{"formula": "ruthenium(IV) oxide (RuO2)", "sg": "P42/mnm", "case": "+1.5% uniaxial strain along [100]", "xc": "optB86b-vdW", "DOS within ~0.2 eV of E_F [states/eV per atom]": 0.593}
{"formula": "V2CuS4", "sg": "Imm2", "case": "at 20 GPa", "xc": "HSE06", "DOS within ~0.2 eV of E_F [states/eV per atom]": 0.430}
{"formula": "Ag2NiO2", "sg": "R-3m", "xc": "HSE06", "remark": "doubtful: it relaxed to a cell whose proportions differ from the given one's by over 8%", "DOS within ~0.2 eV of E_F [states/eV per atom]": 0.217, "spin polarization around the Fermi energy [%]": 60.70, "maximum local spin moment [μB]": 1.433}
{"formula": "Ti5MoAu2", "sg": "P-4m2", "xc": "LDA", "DOS within ~0.2 eV of E_F [states/eV per atom]": 0.749}
{"formula": "ordered Ba0.5Ca0.5", "sg": "Fd-3m", "case": "on the lattice of BaSr", "xc": "r2SCAN", "DOS within ~0.2 eV of E_F [states/eV per atom]": 1.345, "polarization-averaged intraband plasma energy [eV]": 1.844, "⟨ρλ⟩ (orientational average) [10⁻¹⁶ Ω m²]": 49.49}
{"formula": "Er3InO", "sg": "Pm-3m", "case": "on the lattice of Sc3InO", "xc": "HSE06", "DOS within ~0.2 eV of E_F [states/eV per atom]": 0.357, "spin polarization around the Fermi energy [%]": 9.81, "maximum local spin moment [μB]": 2.989}
{"formula": "La2SbSe", "sg": "P4/mmm", "xc": "r²SCAN+D3(BJ)", "DOS within ~0.2 eV of E_F [states/eV per atom]": 0.420, "average Fermi velocity [10⁵ m/s]": 6.345}
{"formula": "GaAsSiO", "sg": "P4/nmm", "xc": "LDA", "DOS within ~0.2 eV of E_F [states/eV per atom]": 0.297}
{"formula": "RuCuP", "sg": "F-43m", "case": "on the lattice of RuPdP", "xc": "HSE06", "DOS within ~0.2 eV of E_F [states/eV per atom]": 0.401, "average Fermi velocity [10⁵ m/s]": 7.643}
{"formula": "In2B2AsSb3", "sg": "Pmm2", "xc": "PBEsol", "DOS within ~0.2 eV of E_F [states/eV per atom]": 0.183}
{"formula": "AgVGe", "sg": "P4/nmm", "xc": "PBEsol", "DOS within ~0.2 eV of E_F [states/eV per atom]": 0.917, "c11 [GPa]": 135.4, "c12 [GPa]": 116.7, "c13 [GPa]": 99.75, "c33 [GPa]": 232.5, "c44 [GPa]": -7.92}
{"formula": "HfVInC", "sg": "P-3m1", "case": "on the lattice of TiVInC", "xc": "HSE06", "DOS within ~0.2 eV of E_F [states/eV per atom]": 0.454}
{"formula": "YbRu2P2", "sg": "I4/mmm", "xc": "r2SCAN", "remark": "doubtful", "DOS within ~0.2 eV of E_F [states/eV per atom]": 0.666}
{"formula": "TiNbPt6", "sg": "P4/mmm", "xc": "r2SCAN", "DOS within ~0.2 eV of E_F [states/eV per atom]": 1.020}
{"formula": "HfAuZn2", "sg": "F-43m", "xc": "LDA", "DOS within ~0.2 eV of E_F [states/eV per atom]": 0.324, "average Fermi velocity [10⁵ m/s]": 7.110}
{"formula": "Ti3In", "sg": "I4/mmm", "xc": "LDA", "DOS within ~0.2 eV of E_F [states/eV per atom]": 0.955, "average Fermi velocity [10⁵ m/s]": 2.476}